{"formula": "PtTe2", "case": "sheet", "xc": "DFT (PBE)", "lattice constant a [Å]": 4.014, "height between the outermost atoms [Å]": 2.776}